Calculated properties

Calculations on In2SrI4 (C2/m, monoclinic) with HSE06 hybrid DFT yield a unit-cell parameter a of 15.98 Å, a cell length b of 4.803 Å, a length of lattice vector c of 10.47 Å, a mass density of 4.226 g/cc, a mean NN distance of 3.285 Å and a β (conventional cell) of 126.2 deg.
With DFT-LDA, we obtain for a neutral gallium vacancy (V_Ga) (site 6 of 6) in AlGa6As6Sb (R3m, rhombohedral) (relative to the pure elements, supercell of 42 atoms) (remark: doubtful: it includes the strain energy of another functional's geometry) an E_form of 2.32 eV.
With optB86b-vdW, we obtain for Al4Ni2Ru3Nb (Amm2, orthorhombic) a N(E) within ~0.2 eV of E_F of 0.533 states/eV per atom.
Calculations on In2CuAgS4 (I-42m, tetragonal) with DFT (PBEsol) yield an enthalpy of formation of -0.48 eV per atom.